Computed values

Compound; Space group; System; Method; Vacuum work function [eV]
Pd3Cu2Au4Sn; R-3m, No. 166; (11-20) surface; r2SCAN+rVV10; 4.97
CuZnAl; F-43m, No. 216; (100) surface; r2SCAN; 3.90
NaY2S3; C2/m, No. 12; (10-1) surface; r2SCAN; 2.34
ZrSi; Cmcm; (010) surface; r2SCAN; 4.50